Calculated properties

| crystal | symmetry | theory | calculated direct–fundamental bandgap difference (TASK) [eV] |
|---|---|---|---|
| Cu2Al2Se3S | C2 | TASK | 0.00 |
| AgZnInSe3 | Cc | TASK | 0.00 |